First-principles data

When the Li2O (001) surface [No. 136] (4.6 Å thick) is calculated with DFT-LDA (remark: doubtful: it includes the strain energy of another functional's geometry), the surface energy σ is 1.39 J m⁻².
We ran PBEsol+SOC on the Ni8Sb (001) surface [No. 139] (3.6 Å thick) (remark: doubtful: it includes the strain energy of another functional's geometry) and found that its surface energy σ is 2.13 J m⁻².
We ran GGA-PBEsol on the Mn3NaO6 (010) surface [No. 12] (12.6 Å thick) and found that its surface energy σ is 1.26 J m⁻².
When the GaAuZr4N2 (11-20) surface [No. 187] (4.9 Å thick) is calculated with GGA-PBEsol, the surface energy σ is 1.87 J m⁻².